DFT results

Task: estimate the DFT-r2SCAN result for W2O5 [Cmmm].
Answer: shear modulus 87 GPa and Young's modulus 233 GPa

Q: What does the study of doping limits (r2SCAN, against HSE06's band edges) give for orthorhombic MgHg2Se3 [Imm2, #44]?
A: The n-type doping limit below the conduction-band bottom is -0.61 eV, the p-type doping limit above the valence-band top is 0.17 eV and the higher doping limit is 0.17 eV.